Computed values

Task: estimate the r2SCAN with HSE06 band edges result for interstitial Ta in Bi3TaO7 (P-1) (in the growth that favours it most) (remark: further charges may be stable).
Answer: formation energy with Fermi level at valence band top (charge +4) -3.57 eV, formation energy with Fermi level at valence band top (charge +3) -1.44 eV and formation energy with Fermi level at valence band top (charge +2) 1.64 eV

Task: estimate the r2SCAN+rVV10 with HSE06 band edges result for P63/mmc MoTe2(0001) on P63mc AlN(0001)A.
Answer: valence offset (film less substrate) 2.87 eV and conduction offset (film less substrate) -1.59 eV

Q: What does r2SCAN+rVV10 give for Sr₆PdP₂N (No. 14)?
A: The energy of formation is -0.9 eV/atom.

Task: estimate the r2SCAN + spin-orbit coupling result for Bi3AsS6 (P21/m) (remark: The undoped crystal's own electrons and holes change the coefficient by 10 μV/K or more up to 10¹⁸ per cm³ at 600 K and up to 10²⁰ at 900 K, and the second set's often at heavier doping and lower temperature too. Those values, of which some even have their sign reversed, hang on the gap, and on giving electrons and holes the same relaxation time. r2SCAN usually makes a gap too narrow. HSE06 gives these bands a gap of 0.95 eV).
Answer: undoped Seebeck coefficient with scattering by density of states (300 K) -1015 μV/K

Q: What does PBE0 give for a Ca–N defect pair (CaZr–NO) in monoclinic ZrO₂ (remark: Ca_Zr–N_O(+5) may not be converged; the host may rearrange around Ca_Zr(0))?
A: The binding energy (positive if they attract) (Ca_Zr(0) + N_O(+5) → Ca_Zr–N_O(+5)) is 1.12 eV.

Q: What does DFT-r2SCAN give for La₇Pd₂Zn (No. 127)?
A: The net moment is 0.0 μB/atom.

Q: What does HSE06 + spin-orbit coupling give for p-type carriers in Sn₃As₂Te₂S₄ (No. 166)?
A: The highest power factor over relaxation time (300 K) is 12 ×10¹⁰ W/(m K² s), the highest power factor over relaxation time (600 K) is 32 ×10¹⁰ W/(m K² s) and the highest power factor over relaxation time (900 K) is 49 ×10¹⁰ W/(m K² s).

Q: What does DFT-r2SCAN give for ZrRh₂Pt₈ (No. 12)?
A: The field gradient's asymmetry (Rh) is 0.86.

Q: What does r2SCAN + spin-orbit coupling give for VRhSb (F-43m)?
A: The orbital moments (spins along c, Sb) is 0.004 μB and the orbital moments (spins along a, Sb) is 0.002 μB.

Q: What does r2SCAN+rVV10 give for Ba₄As₂Cl (No. 166)?
A: The plasma frequency is 0.36 eV, the rms Fermi velocity is 1.45 ×10⁵ m/s, the resistivity times mean free path is 656 ×10⁻¹⁶ Ω m², the lowest plasma frequency is 0.11 eV, the highest plasma frequency is 0.43 eV and the resistivity times mean free path along best axis is 467 ×10⁻¹⁶ Ω m².

Task: estimate the DFT-r2SCAN result for FeAl₂Si₂ (No. 12).
Answer: elastic constant (C44) 101 GPa, elastic constant (C55) 86.1 GPa, elastic constant (C66) 76.7 GPa, elastic constant (C15) -1.4 GPa, elastic constant (C25) 3.9 GPa and elastic constant (C35) 17.9 GPa

Task: estimate the r2SCAN+rVV10 result for SrMgSb₂ (No. 62).
Answer: field gradient's asymmetry (Mg) 0.56